Simulation summary

1. monoclinic Hg₁₁Ga₄P₄Cl₁₆ (C2/m): r2SCAN+rVV10 occupied P 3p band center relative to the valence band maximum -2.73 eV, Cl 3p PDOS per atom integrated over occupied states 5.5, occupied Cl 3p band center relative to the valence band maximum -2.69 eV
2. La4Ag3Sb8 (I-42m): r2SCAN+rVV10 first-neighbor distance r(Ag–Sb) 2.80 angstrom, shortest Sb–Sb distance 3.14 angstrom, first-neighbor distance r(La–Sb) 3.27 angstrom